Calculated properties

triclinic BeMo$_3$Se$_4$ in P1, no. 1 by r2SCAN meta-GGA -> formation energy per atom -0.57 eV per atom
cubic OsAs$_3$ in Im$\bar{3}$, no. 204 by r2SCAN meta-GGA -> formation energy per atom -0.10 eV per atom